geikielite (TiMgO₃) [R3̄] by MPB, on r²SCAN with the gap of HSE06 => shortest wavelength at which a waveguide's dispersion is anomalous 628 nm
SiO₂ [Ibam] by MPB, on r²SCAN with the gap of HSE06 => shortest wavelength at which a waveguide's dispersion is anomalous 752 nm
TiHfBa₂O₆ [Fm3̄m] by MPB, on r²SCAN with the gap of HSE06 => shortest wavelength at which a waveguide's dispersion is anomalous 638 nm
BeSi₃B₂₁As₃ [P1] by MPB, on r²SCAN+rVV10 with the gap of HSE06 (remark: the shortest wavelength that was tried) => shortest wavelength at which a waveguide's dispersion is anomalous 608 nm
BaS2 [P63/mmc] by MPB, on r²SCAN with the gap of HSE06 => shortest wavelength at which a waveguide's dispersion is anomalous 873 nm
Ti₂LuLiO₆ [R3] by MPB, on r²SCAN with the gap of HSE06 => shortest wavelength at which a waveguide's dispersion is anomalous 616 nm
MgBe5N4 [P63mc] by MPB, on r²SCAN with the gap of HSE06 => shortest wavelength at which a waveguide's dispersion is anomalous 521 nm
Li2CaTiO4 [I-42m], gap: own by MPB, on r²SCAN => shortest wavelength at which a waveguide's dispersion is anomalous 702 nm
CaBeTi2O6 [Pmc21] by MPB, on r²SCAN with the gap of HSE06 => shortest wavelength at which a waveguide's dispersion is anomalous 643 nm
Mg₅Bi₇SiB₁₅O₄₀ [P1] by MPB, on r²SCAN with the gap of HSE06 => shortest wavelength at which a waveguide's dispersion is anomalous 605 nm
Sn₃TiHf₄O₁₆ [P2] by MPB, on r²SCAN with the gap of HSE06 => shortest wavelength at which a waveguide's dispersion is anomalous 569 nm
Be₅Si₂N₆ [C2] by MPB, on r²SCAN with the gap of HSE06 => shortest wavelength at which a waveguide's dispersion is anomalous 473 nm
SnAl₂BeO₆ [Pnma] by MPB, on r²SCAN with the gap of HSE06 => shortest wavelength at which a waveguide's dispersion is anomalous 539 nm
Ca3Al2TiSn2O12 [I41/acd] by MPB, on r²SCAN with the gap of HSE06 => shortest wavelength at which a waveguide's dispersion is anomalous 612 nm
AlAgP₂S₆ [P3̄1c], gap: HSE06 by MPB, on r²SCAN+rVV10 with the gap of HSE06 => shortest wavelength at which a waveguide's dispersion is anomalous 658 nm
BeSi₂O₅ [Pnma] by MPB, on r²SCAN with the gap of HSE06 => shortest wavelength at which a waveguide's dispersion is anomalous 500 nm
NaGeB₆ [Cmce], gap: G0W0 by MPB, on r²SCAN with the gap of G0W0 from r²SCAN => shortest wavelength at which a waveguide's dispersion is anomalous 538 nm
ZrLa₂S₅ [Pnma], gap: G0W0 by MPB, on r²SCAN+rVV10 with the gap of G0W0 from r²SCAN => shortest wavelength at which a waveguide's dispersion is anomalous 698 nm
Zr₄Hf₃GeO₁₆ [P4̄2m] by MPB, on r²SCAN with the gap of HSE06 => shortest wavelength at which a waveguide's dispersion is anomalous 506 nm
ThS2 [P63/mmc] by r²SCAN+D4 with the gap of HSE06 (remark: the shortest wavelength that was tried) => shortest wavelength at which a waveguide's dispersion is anomalous 835 nm
TiScLaBaO₆ [R3], gap: G0W0 by MPB, on r²SCAN with the gap of G0W0 from r²SCAN => shortest wavelength at which a waveguide's dispersion is anomalous 577 nm
B₂₂P₃S₄ [P3̄m1] by MPB, on r²SCAN with the gap of HSE06 => shortest wavelength at which a waveguide's dispersion is anomalous 508 nm
Ti₂InLiO₆ [Pmc2₁] by MPB, on r²SCAN with the gap of HSE06 => shortest wavelength at which a waveguide's dispersion is anomalous 631 nm
Be₂SiC₂ [P6₃mc] by MPB, on r²SCAN with the gap of HSE06 (remark: the shortest wavelength that was tried) => shortest wavelength at which a waveguide's dispersion is anomalous 1137 nm
bixbyite Al₂O₃ [Ia3̄] by MPB, on r²SCAN with the gap of HSE06 => shortest wavelength at which a waveguide's dispersion is anomalous 511 nm
Al₂BeSiS₆ [Cmc2₁] by MPB, on r²SCAN with the gap of HSE06 => shortest wavelength at which a waveguide's dispersion is anomalous 676 nm
Be₇Mg₃LiBN₈ [P3m1] by MPB, on r²SCAN with the gap of HSE06 => shortest wavelength at which a waveguide's dispersion is anomalous 505 nm
BeIn2S4 [Fd-3m] by MPB, on r²SCAN with the gap of HSE06 => shortest wavelength at which a waveguide's dispersion is anomalous 650 nm
chalcopyrite InLiS₂ [I4̄2d] by MPB, on r²SCAN with the gap of HSE06 => shortest wavelength at which a waveguide's dispersion is anomalous 777 nm
calcite-type AlBO₃ by MPB, on r²SCAN with the gap of HSE06 => shortest wavelength at which a waveguide's dispersion is anomalous 485 nm
MgCN₂ [R3̄m] by MPB, on r²SCAN with the gap of HSE06 => shortest wavelength at which a waveguide's dispersion is anomalous 617 nm
B₆As₂P [Fddd] by MPB, on r²SCAN+rVV10 with the gap of HSE06 => shortest wavelength at which a waveguide's dispersion is anomalous 840 nm